{"formula": "cesium gallium telluride (CsGaTe2)", "sg": "P42/m, tetragonal", "xc": "vdW-DF3-opt2", "hole mass (harmonic mean over directions) [m_e]": 2.050, "energy relative to the C2/c structure [meV/atom]": 86.24}
{"formula": "LaBiO2Se", "sg": "P21/m, monoclinic", "xc": "GGA-PBEsol", "remark": "doubtful", "hole mass (harmonic mean over directions) [m_e]": 0.811}
{"formula": "YTlSTe", "sg": "R3m", "xc": "rMGGAC", "hole mass (harmonic mean over directions) [m_e]": 0.349}
{"formula": "Ba2Ag5BiSe3S3", "sg": "Cm, monoclinic", "xc": "BEEF-vdW", "hole mass (harmonic mean over directions) [m_e]": 1.055, "energy of mixing from Ba2Ag5BiS6 and Ba2Ag5BiSe6 in the C2/m structure [meV/atom]": 7.34}